We ran PBEsol on r2SCAN geometries on the point defect Ge(Al) in Mo3Al [Pm-3n, #223] (rich limits set by the pure elements or spontaneous vacancies, ignoring other compounds) (remark: not checked against measurements) and found that its defect formation energy of dissolved Ge, Mo-rich chemical potentials, bulk Ge reference is -0.88 eV and its defect formation energy of dissolved Ge, Al-rich chemical potentials, bulk Ge reference is 0.08 eV.